Simulation summary

reaction Mo(C6H6)2* → Mo(cyclo[CCHCHCHCHCH])(C6H6)* + H* on Mo(110) by rev-vdW-DF2 (remark: this method puts whole depositions too far uphill) => reaction energy with each species adsorbed separately -3.58 eV
MoSi2(10-11) surface reaction SiI3N(CH3)2* → SiI2N(CH3)2* + I* (hexagonal crystal structure, Si-terminated slab) by optB88-vdW//rev-vdW-DF2 (remark: not checked against measurements; the surface itself rearranges) => reaction energy with each species adsorbed separately -1.43 eV